β-Ga2O3 (C2/m), Tc on Ga's site, on the Ga site with 6 O neighbours at a mean 2.00 Å, net spin 3 μB at charge +1 and 2 μB at charge 0 / HSE06 hybrid DFT (remark: such values missed their lab check) / E(q = +1, Req of q = 0) − E(q = +1, Req of q = +1) 0.85 eV / electron–phonon coupling strength (Huang–Rhys factor) in charge state +1, from the geometry of charge state 0 14 / accepting-mode phonon energy ħΩ for charge state +1, along the +1/0 configuration coordinate 52 meV / E(q = 0, Req of q = +1) − E(q = 0, Req of q = 0) 0.84 eV / electron–phonon coupling strength (Huang–Rhys factor) in charge state 0, from the geometry of charge state +1 14 / accepting-mode phonon energy ħΩ for charge state 0, along the +1/0 configuration coordinate 50 meV
zinc blende gallium(III) phosphide, Na(i), with the pure elements as reservoirs / HSE06 hybrid DFT (remark: a lower state may be missing; not checked against measurements) / defect formation energy at mid-gap 1.46 eV / thermodynamically stable charge state at EF = E_VBM + Eg/2 1 e / defect formation energy ΔHD,q (q = +1, EF = EV) 0.33 eV
bare Cu(111), reaction RuCpEt(CO)2 → Ru(C5H5)(CO)2* + Et* (RuCpEt(CO)2 = dicarbonyl(cyclopentadienyl)(ethyl)ruthenium), 0.88 nm² cell / RPBE//r2SCAN+rVV10 (remark: not checked against measurements) / energy of the adsorbed products relative to the separated reactants 0.95 eV
the gas-phase reaction Ru(thd)2 → Ru(thd) + thd, thd: 2,2,6,6-tetramethyl-3,5-heptanedionato / r2SCAN-D4//PBE0-D3(BJ) (remark: not checked against measurements; a ground state's spin is unsure) / bond dissociation enthalpy (BDE) at 298 K 480.4 kJ mol⁻¹